Calculated properties

## RuW2NbC4 (space group No. 35)
GGA-PBEsol results
K_0: 371 GPa

## BeCdGe2Bi4 (space group No. 82)
SevenNet-0 (machine-learned potential) results
remark: without LO-TO splitting
ω_max(Γ): 284 cm⁻¹

## LuTaS4 (space group C2/c), +0.5% uniaxial strain along [001]
r²SCAN results
theoretical minimum direct band gap: 0.943 eV

## Rh2TaMg (space group No. 139)
r²SCAN results
ρ_calc: 11.22 g/cm^3
mean nearest-neighbour distance: 2.711 Å
cell length a: 4.251 Å
lattice parameter c: 6.732 Å
mean Rh-site bond distance (CN = 12): 2.809 Å